Calculated properties

Y3RhAg2 (Cmmm) | r2SCAN | Fermi-level DOS projected onto Y 4d orbitals (per eV per Y atom) 0.75 | Fermi-level DOS projected onto Rh 4d orbitals (per eV per Rh atom) 0.37 | Fermi-level DOS projected onto Ag 4d orbitals (per eV per Ag atom) 0.068